First-principles data

## Te8S (space group C2)
HSE results
net spin moment: 0.00 Bohr magnetons per atom

## Nd2Zn5Ge3 (space group P4mm)
r²SCAN results
remark: 4f moments left out
net spin moment: 0.00 Bohr magnetons per atom